cubic zinc selenide, lithium–aluminum defect pair (LiZn–AlZn), charge 0, Cs symmetry, local vibrational mode: the 6th highest of 6 by DFT-r2SCAN -> harmonic vibrational wavenumber 344 cm⁻¹
zinc-blende GaAs [F-43m], O on As's site next to interstitial H, charge +2, Cs symmetry, local vibrational mode: the 3rd highest of 5, a bend or wag of H across its bond to O by PBEsol at r2SCAN's lattice -> harmonic vibrational frequency (64-site supercell, single k-point) 534 cm⁻¹
H/Si(001)-(2×1) (fully covered apart from the reacting sites), band of the antisymmetric deformation of SiH3 bonded to Si (2 modes per cell) at the reacting site after the step Si2H6(g) → SiH3* + SiH3* (at the two atoms of one dimer (bare Si and bare C)), 2.4 nm² cell by DFT-PBEsol (remark: the product may have lower forms) -> intensity-weighted band centre (harmonic) 880 cm⁻¹
β-Si3N4(0001) with 6.0 NH2 and 6.0 NH per nm², band of the symmetric Si-N stretch of NH bonded to two Si (mixed with the rock of CH3 bonded to Si; symmetric Si-C stretch of CH3 bonded to Si; one mode per cell) at the reacting site after the step N-H* + SiMe3Cl → N-SiMe2Cl* + CH4, 1.5 nm² cell by DFT-PBEsol (remark: such values missed their lab check in r2SCAN+rVV10; the product may have lower forms; less sure, as it couples to atoms that were held) -> ω_harm 702 cm⁻¹
m-hafnium oxide, silicon–silicon defect pair (SiHf–SiHf), charge +1, C1 symmetry, local vibrational mode: the highest of 2, mainly a stretch of O-Si by HSE06 at r2SCAN's lattice (remark: its lab check passed, but had no case like this) -> harmonic vibrational frequency (96-site supercell, single k-point) 944 cm⁻¹
cubic Sc2O3 [Ia-3], vacancy of O next to interstitial H, charge -1, C1 symmetry, local vibrational mode: the 2nd highest of 3 by PBEsol at r2SCAN's lattice -> harmonic vibrational frequency (80-site supercell, single k-point) 971 cm⁻¹
amorphous SiO2 with 4.1 OH per nm², band of the Si-O stretch of O bonded to Hf and Si (mixed with the symmetric Hf-O stretch of O bonded to Hf and Si; motion of the slab's own bonds; the higher in wavenumber of 2 such; one mode per cell) at the reacting site before the step (O)2HfCl2* + H2O → (O)2HfCl(OH)* + HCl (earlier: HfCl4 binds at O-H and loses Cl as HCl, then the grafted group loses Cl as HCl to another O-H), 1.5 nm² cell by rev-vdW-DF2 (remark: such values missed their lab check in r2SCAN+rVV10; one small patch, and a learned potential made the glass) -> ω_harm 1086 cm⁻¹
zirconium silicate (ZrSiO4) [I41/amd, #141], hydrogen–aluminum defect pair (H_{i}–Al_{Si}), charge 0, C1 symmetry, local vibrational mode: the 2nd highest of 4, a bend or wag of H across its bond to O by DFT-r2SCAN (remark: may lie within the host's longitudinal optical band) -> harmonic vibrational wavenumber 1156 cm⁻¹, harmonic LVM frequency with one ¹⁶O located 0.98 Å from the defect H replaced by ¹⁸O 1154 cm⁻¹